## LuCoMnSi$_2$ [I$\bar{4}$m2, tetragonal], V$_{Co}^{0}$, 25-atom cell
DFT-PBE results
mean outward NN displacement Δr around the defect: -0.083 Å
greatest distance moved by any host atom: 0.083 Å

## Pb$_6$SSe$_5$ [C2/m, monoclinic]
GFN1-xTB (tight binding) results
Hill-averaged shear modulus G$_H$: 48.19 GPa
Young's modulus E in the Hill approximation: 124.5 GPa
polycrystalline Poisson's ratio ν (Hill average): 0.292

## ordered CdSe$_{0.5}$Te$_{0.5}$ [P3m1, trigonal], V$_{Cd}^{0}$ (next to 3 Se and 1 Te), 36-atom cell
DFT (LDA) results
computed largest energy gap near the Fermi level: 0.398 eV
computed HOMO-LUMO gap: 0.000 eV

## Cd$_2$ZnCl$_6$ [C2/m, monoclinic]
PET-OMAD-S+D3(BJ) (machine-learned potential) results
remark: without LO-TO splitting
highest Γ-point phonon frequency: 246 cm-1

## (100) Au$_5$Ag surface [C2/m, monoclinic], 21.5 Å film
WC results
remark: doubtful: it includes the strain energy of another functional's geometry
surface energy: 1.01 J/m²

## (100) orthorhombic ruthenium ditelluride surface, 5.3 Å film
DFT-PBEsol results
remark: doubtful: it includes the strain energy of another functional's geometry
surface energy: 1.60 J/m²

## Al$_2$Cl$_5$F, 2D sheet
HSE06@PBE results
computed bandgap: 6.75 eV

## (100) GaAlWO$_6$ surface [P$\bar{4}$2$_1$m, tetragonal], 6.9 Å film
SevenNet-0 (machine-learned potential) results
surface energy: 1.04 J/m²